DFT (LDA) run on (111)-oriented cubic Ni surface (space group Fm-3m), 6.1 Å slab finished: DOS within ~0.2 eV of E_F = 2.047 states/eV per atom, spin polarisation in the vicinity of the Fermi level = -83.51 %, maximum spin magnetic moment on a single atom = 0.686 Bohr magnetons
WC run on MgZnO2, (110) film, about 8 Å thick ({100} on the underlying cubic axes) finished: calculated lowest direct bandgap = 2.674 eV
HSE06@PBE run on (100)-oriented orthorhombic In2O3 surface (space group Pbcn), 16.0 Å slab finished: CBM depth below vacuum = 4.76 eV; vs experiment: In2O3 (Ia-3): electron affinity = 4.3 eV
DFT (LDA) run on orthorhombic ScAlCS (space group Pmm2), V_{Sc}^×, 32-atom simulation cell finished: net magnetic moment of the simulation cell (spin only) = 1.004 Bohr magnetons, maximum spin magnetic moment on a single atom = 0.399 Bohr magnetons
DFT (LDA) run on (0001)-oriented beta-Ge3N4 surface (space group P6_3/m), 6.2 Å slab finished: ionization potential (IP) = 6.36 eV
MACE-MPA-0+D3(BJ) (machine-learned potential) run on orthorhombic Ga5AlSb6 (space group C222) finished: atomic volume = 28.7 Å³ per atom
DFT-r2SCAN run on (001)-oriented monoclinic TiGeSi surface (space group C2/c), 10.9 Å slab finished: DOS within ~0.2 eV of E_F = 0.624 states/eV per atom
HSE06@PBE run on (100)-oriented orthorhombic Al3P2As surface (space group Imm2), 5.8 Å slab finished: calculated lowest direct bandgap = 1.216 eV
MACE-MPA-0 (machine-learned potential) run on monoclinic InAlO3 (space group C2/m) finished: incompressibility = 141 GPa
DFT-r2SCAN run on (110)-oriented monoclinic FeNiP4 surface (space group P2/m), 10.0 Å slab (remark: doubtful) finished: DOS within ~0.2 eV of E_F = 0.221 states/eV per atom
DFT-PBEsol run on CdZnSn2O6 (space group R3), neutral Cd vacancy, 40-atom cell finished: mean radial displacement of the defect's first coordination shell (positive outward) = 0.056 angstrom, max. displacement of host atoms = 0.203 angstrom
MACE-MPA-0 (machine-learned potential) run on orthorhombic Sc4AlInN6 (space group Cmmm) (remark: doubtful: the cell and its end members may not have kept one structure) finished: energy of mixing ΔE_mix (reference states: Sc2InN3 and Sc2AlN3, both in space group I4/mmm) = 16.24 meV atom⁻¹
SevenNet-l3i5 (machine-learned potential) run on Ni2GeSi (space group Pmn21) finished: incompressibility = 158 GPa
AM05 run on diamond cubic Si (space group Fd-3m) finished: calculated electronic band gap = 0.53 eV; vs experiment: band gap = 1.11 eV (diamond, 298 K)
DFT-HSE06 run on (11-20)-oriented hexagonal Na3I2Br surface (space group P-6m2), 8.6 Å slab finished: calculated lowest direct bandgap = 4.649 eV
DFT-PBE run on orthorhombic LaYSc2O6 (space group Pmn2_1) (remark: doubtful: it includes the strain energy of another functional's geometry) finished: ΔH_f = -3.52 eV atom⁻¹